Calculated properties

Mn2O3Br [Pnma]
functional: r²SCAN+U
main component Vzz of the EFG tensor at Br: 21.6 ×10²¹ V/m²
electric field gradient asymmetry η at the bromine nucleus: 0.04
abs(CQ) for Br: 161 MHz
max. NQR freq. (Br): 80.7 MHz

BaZrCl6 [C2/c]
functional: r²SCAN+rVV10
main component Vzz of the EFG tensor at Ba: 5.77 ×10²¹ V/m²
electric field gradient asymmetry η at the barium nucleus: 0.05
abs(CQ) for Ba: 32.9 MHz
max. NQR freq. (Ba): 16.5 MHz
main component Vzz of the EFG tensor at Zr: -3.81 ×10²¹ V/m²
electric field gradient asymmetry η at the zirconium nucleus: 0.20

LaCuIn6 [P4/mmm]
functional: r2SCAN
main component Vzz of the EFG tensor at La: 3.16 ×10²¹ V/m²
electric field gradient asymmetry η at the lanthanum nucleus: 0.00
abs(CQ) for La: 15.7 MHz
max. NQR freq. (La): 3.37 MHz
main component Vzz of the EFG tensor at Cu: 0.87 ×10²¹ V/m²
electric field gradient asymmetry η at the copper nucleus: 0.00

NaAg2YF6 [C2/m]
functional: r2SCAN
main component Vzz of the EFG tensor at Y: -2.23 ×10²¹ V/m²
electric field gradient asymmetry η at the yttrium nucleus: 0.45

Ti4ON [I41md]
functional: r2SCAN
main component Vzz of the EFG tensor at O: 0.71 ×10²¹ V/m²
electric field gradient asymmetry η at the oxygen nucleus: 0.26
abs(CQ) for O: 0.442 MHz
max. NQR freq. (O): 0.131 MHz
main component Vzz of the EFG tensor at N: 0.26 ×10²¹ V/m²
electric field gradient asymmetry η at the nitrogen nucleus: 0.22

CaMgNi2In4 [Amm2]
functional: r2SCAN
main component Vzz of the EFG tensor at Ca: 2.44 ×10²¹ V/m²
electric field gradient asymmetry η at the calcium nucleus: 0.72
abs(CQ) for Ca: 2.40 MHz
max. NQR freq. (Ca): 0.486 MHz
main component Vzz of the EFG tensor at Mg: -1.27 ×10²¹ V/m²
electric field gradient asymmetry η at the magnesium nucleus: 0.78

Rb4Au6Se3S2 [P31m]
functional: r²SCAN+rVV10
main component Vzz of the EFG tensor at Se: -28.0 ×10²¹ V/m²
electric field gradient asymmetry η at the selenium nucleus: 0.11
main component Vzz of the EFG tensor at S: -2.79 ×10²¹ V/m²
electric field gradient asymmetry η at the sulfur nucleus: 0.00
abs(CQ) for S: 4.69 MHz
max. NQR freq. (S): 2.34 MHz

AuGe13Si17P [Pm]
functional: r2SCAN
main component Vzz of the EFG tensor at P: -5.29 ×10²¹ V/m²
electric field gradient asymmetry η at the phosphorus nucleus: 0.40

BaAg(SeO3)2 [C2/c]
functional: r2SCAN
main component Vzz of the EFG tensor at Se: -34.5 ×10²¹ V/m²
electric field gradient asymmetry η at the selenium nucleus: 0.12

Ag2Mn2InS6 [C2/m]
functional: r2SCAN
main component Vzz of the EFG tensor at In: 3.50 ×10²¹ V/m²
electric field gradient asymmetry η at the indium nucleus: 0.86
abs(CQ) for In: 65.3 MHz
max. NQR freq. (In): 10.2 MHz

CaMgAl [Pmmn]
functional: r2SCAN
main component Vzz of the EFG tensor at Ca: 0.14 ×10²¹ V/m²
electric field gradient asymmetry η at the calcium nucleus: 0.91
abs(CQ) for Ca: 0.141 MHz
max. NQR freq. (Ca): 0.028 MHz
main component Vzz of the EFG tensor at Mg: 0.76 ×10²¹ V/m²
electric field gradient asymmetry η at the magnesium nucleus: 0.77

MgAgZn2 [I-4m2]
functional: r2SCAN
main component Vzz of the EFG tensor at Mg: 0.42 ×10²¹ V/m²
electric field gradient asymmetry η at the magnesium nucleus: 0.00
abs(CQ) for Mg: 2.04 MHz
max. NQR freq. (Mg): 0.613 MHz
main component Vzz of the EFG tensor at Ag: 0.64 ×10²¹ V/m²
electric field gradient asymmetry η at the silver nucleus: 0.00